Computed values

crystal; space group; system; functional; electron affinity [eV]
rhombohedral SrGe₂P₂; R-3m, #166; nanosheet, layer count 1; hybrid DFT (HSE06); 3.8